Calculated properties

Rh<sub>5</sub>MnSe<sub>8</sub> (#119), Rh-site Ir (Ir<sub>Rh</sub>) (4-fold site), 1-in-10 replacement
functional: PBEsol+DMFT
largest lasting moment of a d shell in the paramagnet: 3.758 μB
largest instantaneous moment of a d shell: 3.900 μB

Ni<sub>3</sub>CoFe<sub>2</sub> (#65), (010) facet, film 10.4 angstroms in thickness
functional: PBEsol+DMFT
largest lasting moment of a d shell in the paramagnet: 2.758 μB
largest instantaneous moment of a d shell: 2.899 μB